Calculated properties

1. Ca₂IrO₄(101̄0) in P6̄2m, hexagonal: DFT (r2SCAN) WF 4.23 eV
2. 2H-germanium(101̄0): DFT (r2SCAN) WF 4.58 eV [measured: Ge (diamond, Fd-3m): work function 5 eV]
3. Ni₁₂Cu₂Al₁₃Ge₂(213) in P4/m, tetragonal, treated as non-magnetic: DFT (r2SCAN) WF 4.76 eV
4. K₂Ir₂PtGe₃(010) in Cmcm, orthorhombic: DFT (r2SCAN) WF 1.72 eV
5. Mg3Rh2Cu2CdSb4 in P-4m2, (110) surface: r2SCAN+rVV10 WF 4.11 eV
6. La₃Ge₂(0001) in R3̄, rhombohedral: DFT-PBEsol WF 2.70 eV
7. Pd₆SiSb(110) in Pmc2₁, orthorhombic: DFT (r2SCAN) WF 4.74 eV
8. LaNiGa(201̄) in P2₁/c, monoclinic, treated as non-magnetic: DFT (r2SCAN) WF 2.93 eV
9. AcInGe(010) in Cmcm, orthorhombic: DFT (r2SCAN) WF 2.72 eV
10. Cu₆Sn₅(110) in C2/c, monoclinic: RPBE WF 4.08 eV
11. Y₂CO(100) in I4₁/amd, tetragonal: DFT (r2SCAN) WF 2.66 eV
12. Hf₂TaOs(210) in Fm3̄m, cubic: DFT (r2SCAN) WF 3.68 eV